{"compound": "InGa₂AlO₆", "space_group": "#146", "system": "+1.2% isotropic strain within the (0001) plane", "method": "revTPSS", "remark": "doubtful", "hole effective mass (harmonic mean over directions) [mₑ]": 1.653}
{"compound": "Rb₃CrF₆", "space_group": "#139", "method": "DFT (PBEsol)", "magnetic moment [μ_B/atom]": 0.30}
{"compound": "SnGeTe₂", "space_group": "#123", "system": "+3% isotropic strain within the (001) plane", "method": "vdW-DF2", "mean atomic volume [A^3/atom]": 36.8}
{"compound": "Mn2ZrTiO6", "space_group": "R3", "system": "+3.6% biaxial strain in the (0001) plane, other dimensions held", "method": "RPBE", "remark": "not the ground state", "magnetic moment [μ_B/atom]": 1.00}
{"compound": "GeSnSe4", "system": "sheet, +1.6% biaxial strain in its plane", "method": "PET-OMAD-S (machine-learned potential)", "remark": "without LO-TO splitting", "highest phonon wavenumber at q = 0 (without LO–TO splitting) [cm^-1]": 266}
{"compound": "TiZrO₄", "space_group": "#65", "method": "PBE+U", "mean atomic volume [A^3/atom]": 12.0}
{"compound": "zinc-blende ZnS", "system": "-0.5% isotropic strain within the (111) plane", "method": "PBE0@PBE", "calculated smallest valence-to-conduction band gap at the same k-point [eV]": 4.086, "observed": "unstrained ZnS (sphalerite, F-43m): band gap 3.6 eV (at Γ)"}
{"compound": "NaBaZrBiO₆", "space_group": "#216", "system": "+2.4% isotropic strain within the (001) plane", "method": "DFT-LDA", "calculated band gap [eV]": 1.20}
{"compound": "ReMoS₂Te₂", "space_group": "#156", "system": "-0.8% isotropic strain within the (0001) plane", "method": "DFT (PBEsol)", "density of states N(E) averaged over approximately EF ± 0.2 eV [states/eV per atom]": 0.412}
{"compound": "CoCl₂", "space_group": "#12", "system": "fixed FeCl₂ cell", "method": "r2SCAN+rVV10", "maximum site-projected spin moment [μ_B]": 2.621, "observed": "unstrained CoCl2 (rhombohedral, R-3m): ordered moment 3.1 μB (for Co, neutron diffraction)"}
{"compound": "GeSi5N8", "space_group": "I-4", "method": "DFT (PBEsol)", "remark": "without LO-TO splitting", "highest phonon wavenumber at q = 0 (without LO–TO splitting) [cm^-1]": 936}
{"compound": "MnVSi₂", "space_group": "#4", "method": "DFT (PBEsol)", "formation energy [eV atom⁻¹]": -0.52}
{"compound": "MnCo₆Pt", "space_group": "#123", "system": "+1% strain applied along the [110] axis", "method": "DFT (PBEsol)", "remark": "doubtful", "density of states N(E) averaged over approximately EF ± 0.2 eV [states/eV per atom]": 1.143, "spin polarization near the Fermi level [%]": -55.13, "maximum site-projected spin moment [μ_B]": 2.516, "energy relative to the unstrained structure [meV per atom]": 1.271, "axial stress under uniaxial loading (tensile positive) [GPa]": 3.449}
{"compound": "MgPbSe₂", "space_group": "#166", "method": "r2SCAN meta-GGA", "remark": "doubtful: it includes the strain energy of another functional's geometry", "formation energy [eV atom⁻¹]": -1.02}
{"compound": "Fe5Pt2Ni3", "space_group": "P2/m", "method": "PET-OMat-S (machine-learned potential)", "mean atomic volume [A^3/atom]": 12.4}
{"compound": "Mg₂GeTiO₆", "space_group": "#9", "method": "DFT (PBE)", "calculated smallest valence-to-conduction band gap at the same k-point [eV]": 3.631}
{"compound": "Mn₅S₈", "space_group": "#12", "method": "DFT (PBE)", "density of states N(E) averaged over approximately EF ± 0.4 eV [states/eV per atom]": 0.450, "spin polarization near the Fermi level [%]": 8.60, "maximum site-projected spin moment [μ_B]": 3.603}
{"compound": "Ga₅AlP₆", "space_group": "#156", "system": "uniaxially strained by +1% along [1-100], zero transverse strain", "method": "DFT (PBE)", "hole effective mass (harmonic mean over directions) [mₑ]": 0.261, "energy relative to the unstrained structure [meV per atom]": 0.889, "axial stress under uniaxial loading (tensile positive) [GPa]": 1.508}
{"compound": "Y₂In₃AlN₆", "space_group": "#8", "method": "DFT-LDA", "calculated band gap [eV]": 0.50}
{"compound": "InScO₃", "space_group": "#194", "method": "DFT-LDA", "calculated smallest valence-to-conduction band gap at the same k-point [eV]": 2.411}
{"compound": "Hf9Nb", "space_group": "P-6m2", "system": "at 10 GPa", "method": "r2SCAN meta-GGA", "mean atomic volume [A^3/atom]": 20.3}
{"compound": "D023 TiAl₃", "method": "PET-OMat-S (machine-learned potential)", "mean atomic volume [A^3/atom]": 15.8}
{"compound": "Na2PtC2", "space_group": "P-3m1", "method": "HSE06@PBE", "calculated band gap [eV]": 1.00}
{"compound": "AlBNAs", "space_group": "#160", "method": "DFT (PBEsol)", "length of lattice vector a [Å]": 3.251, "c lattice constant [Å]": 16.25, "mass per unit volume [g/cm³]": 4.243, "⟨dNN⟩ [Å]": 1.791, "shortest N–X distance (X in the first shell) [Å]": 1.581, "maximum distance from N to its first-shell neighbors [Å]": 1.581}
{"compound": "InScZnO₄", "space_group": "#160", "system": "+3% strain applied along the [1-100] axis", "method": "LAK", "hole effective mass (harmonic mean over directions) [mₑ]": 2.094, "energy relative to the unstrained structure [meV per atom]": 5.329, "axial stress under uniaxial loading (tensile positive) [GPa]": 4.637}
{"compound": "In₂AsSb", "space_group": "#115", "method": "DFT-LDA", "K0 [GPa]": 52}
{"compound": "WMoS2Te2", "space_group": "P-6m2", "method": "r2SCAN meta-GGA", "remark": "doubtful: it includes the strain energy of another functional's geometry", "formation energy [eV atom⁻¹]": -0.45}
{"compound": "Ag₃Bi₂", "space_group": "#164", "method": "PET-OMAD-S (machine-learned potential)", "lowest Γ-point phonon frequency excluding acoustic modes (imaginary reported as negative) [cm^-1]": 56.01}
{"compound": "ZrVSe₂Te₂", "system": "free-standing 2D crystal", "method": "DFT (PBE)", "remark": "doubtful", "formation energy [eV atom⁻¹]": -0.80}
{"compound": "CuCo₆Ni₅", "space_group": "#156", "method": "EAM (force field)", "lowest Γ-point phonon frequency excluding acoustic modes (imaginary reported as negative) [cm^-1]": 33.99}
{"compound": "Au₂CuInSn₄", "space_group": "#10", "method": "rev-vdW-DF2", "density of states N(E) averaged over approximately EF ± 0.2 eV [states/eV per atom]": 0.428}
{"compound": "CaBaHfZrO₆", "space_group": "#6", "system": "uniaxially strained by +3% along [100], zero transverse strain", "method": "HSE06@PBE", "calculated band gap [eV]": 5.43}